Within DFT-PBEsol, Ag replacing Ir in MgNbIrNi (F-43m, #216) (1/8 substitution) is found to have a mean density of states in a window of roughly ±0.4 eV centred on EF of 0.819 states/eV per atom.